First-principles data

At the r²SCAN level, a dilute Si solute in RhTe [P63/mmc] (remark: it replaces Te; with a chemical potential of -0.73 eV for the replaced atom) shows a heat of solution from its element of -1.47 eV.
At the r²SCAN level, a dilute La solute on Nb's site in Nb3B4 [Immm] (remark: with a chemical potential of -1.2 eV for the replaced atom) shows a heat of solution from its element of 3.62 eV.
At the r²SCAN level, a dilute W solute in V3Ni [Pm-3n] (remark: it replaces Ni; with a chemical potential of -0.68 eV for the replaced atom) shows a heat of solution from its element of 0.14 eV.
According to r²SCAN, a single copper impurity atom in Co1 In3 Y8 [P63mc] (remark: it replaces Co; with a chemical potential of -0.69 eV for the replaced atom) has a heat of solution from its element of -0.48 eV.
At the r²SCAN level, a single sulfur impurity atom in Nb1 P1 V1 [Pnma] (remark: it replaces P; with a chemical potential of -2.75 eV for the replaced atom) shows a heat of solution from its element of -1.88 eV.
At the r²SCAN level, a dilute Hf solute in ScNbB4 [Immm] (remark: it replaces Nb; with a chemical potential of -2.84 eV for the replaced atom) shows a heat of solution from its element of -3.41 eV.
According to r²SCAN, a single copper impurity atom in alpha-Ta2C [P-3m1] (remark: it replaces Ta; with a chemical potential of -0.64 eV for the replaced atom) has a heat of solution from its element of 2.76 eV.
At the r²SCAN level, a single manganese impurity atom in Ga3 Zr2 [Fdd2] (remark: it replaces Ga; with a chemical potential of -0.53 eV for the replaced atom) shows a heat of solution from its element of 0.25 eV.
At the r²SCAN level, a dilute Sn solute in Er2Ni2Al [Immm] (remark: it replaces Al; with a chemical potential of -1.07 eV for the replaced atom) shows a heat of solution from its element of -1.23 eV.
According to r²SCAN, a single iron impurity atom in Cu1 O1 Zr3 [Cmcm] (remark: it replaces Cu; with a chemical potential of -0.34 eV for the replaced atom) has a heat of solution from its element of -0.10 eV.
According to r²SCAN, a single zinc impurity atom in orthorhombic Ni2Si (remark: it replaces Si; with a chemical potential of -1.27 eV for the replaced atom) has a heat of solution from its element of -0.46 eV.
According to r²SCAN, a single gold impurity atom in Si11 Y8 [Imm2] (remark: it replaces Si; with a chemical potential of -0.2 eV for the replaced atom) has a heat of solution from its element of -0.96 eV.
At the r²SCAN level, a single manganese impurity atom in Sc5 Si3 [P63/mcm] (remark: it replaces Si; with a chemical potential of -2.16 eV for the replaced atom) shows a heat of solution from its element of 0.46 eV.
According to r²SCAN, a dilute Sb solute in La3In4Ge [I4/mcm] (remark: it replaces Ge; with a chemical potential of -0.89 eV for the replaced atom) has a heat of solution from its element of -2.00 eV.
According to r²SCAN, a single tantalum impurity atom in Al3 Mn2 [P4132] (remark: it replaces Al; with a chemical potential of -0.16 eV for the replaced atom) has a heat of solution from its element of -0.07 eV.
At the r²SCAN level, a single arsenic impurity atom in ordered TiGe0.125Si0.875 [P-1] (remark: it replaces Ge; with a chemical potential of 0.0 eV for the replaced atom) shows a heat of solution from its element of -0.14 eV.